## tungsten substituting for gallium together with added hydrogen near the amorphous Al2O3/amorphous InGa3Zn2O8 interface, at a depth of 6.3 Å in amorphous InGa3Zn2O8 from interface 1
r²SCAN results
remark: one site in one model; includes a wider rearrangement of the stack; an unsure charge correction; not checked against measurements
binding energy (positive if bound) relative to interstitial H 5.5 Å into the amorphous InGa3Zn2O8 (Fermi level at the VBM of amorphous InGa3Zn2O8): 0.83 eV
binding energy (positive if bound) relative to interstitial H 5.5 Å into the amorphous InGa3Zn2O8 (Fermi level at the CBM of amorphous InGa3Zn2O8): 0.53 eV

## bare NiSi(010), in the setting Pnma, whose b is the shortest axis, surface Ni atom (bonded to 4 Si, and to Cl of the adsorbate; 0.2 Å above the adsorbate-free surface's top heavy atom) beside reacted SiMeCl3 (split into CH3Cl2Si (on Ni and Si) and Cl (on Si)), coverage 0.89 per nm²
r²SCAN+rVV10 results
remark: the thin slab distorts; the surface is metastable, as it has a lower form; other products may be lower
shortest bond length Ni-Si: 2.22 Å
longest bond length Ni-Si: 2.34 Å
bond length Ni-Cl (to the adsorbate): 2.43 Å

## a-InGaZnO4 (low density, 5.53 g/cc), Ga atom (bonded to 4 O; 2.60 Å from the defect) at interstitial H (charge -1; as a hydroxyl; nearest metals In at 2.6 Å, Ga at 2.6 Å, Ga at 3.1 Å, In at 3.3 Å and Ga at 3.4 Å)
r²SCAN results
remark: not checked against measurements; a learned potential made the glass; metals trap two of the electrons, and in HSE06 such forms are almost never as stable as charge +1; without the cell's charged background, about 0.2 eV higher per unit of positive charge; with the core hole its sign may differ
initial-state Ga 1s binding-energy shift (relative to its element's mean in the defect-free film): 0.68 eV
initial-state Ga 1s binding-energy shift (relative to the same atom without the defect): 0.23 eV

## a parallel bilayer of InSe in AbbA BccB stacking, under a vertical pressure of 4 GPa, sites lettered from the bottom, anions in capitals
rev-vdW-DF2 results
remark: not checked against measurements
valence band maximum relative to the vacuum above: -5.655 eV
conduction band minimum relative to the vacuum above: -4.884 eV